Calculated properties

Compound & Case & Functional & Remark & Quadrupole coupling C_Q of ⁶⁷Zn [MHz] \\
\hline
amorphous InGaZnO4 (a-InGaZnO4) & Zn atom (bonded to 4 O; 3.97 Å from the defect) at an O vacancy (charge 0; the missing O was bonded to 1 In, 1 Ga and 1 Zn; nearest metals In at 1.4 Å, Ga at 1.6 Å, Zn at 2.3 Å, Zn at 2.8 Å and Zn at 3.0 Å) & LAK on r²SCAN geometries & such values missed their lab check; a learned potential made the glass & -26.8 \\